a Ga dangling bond (backed by two As and one O) with Si in place of the Ga near the interface of Al2O3 on Ga-terminated GaAs(001) (0.7 Å into the GaAs from interface 1, the upper cation-terminated (001) face of GaAs against Al2O3) was studied in HISS (remark: one site in one model; the same calculation in HSE06 missed its lab check), where its transition level above valence band of GaAs (+1/0) equals 0.80 eV.